r²SCAN on r²SCAN+rVV10 geometries run on hydroxylated (1̄11) surface of monoclinic HfO₂ with 2.3 terminal and 2.3 bridging OH groups per nm², intact adsorbed SF4, adsorption density 0.76 nm⁻² (remark: partly dissociated, with a bond stretched by over 18%; at best metastable, as a reacted form is lower) finished: vacuum level (VL) shift due to the adsorbate, referenced to the adsorbate-free surface = 0.00 eV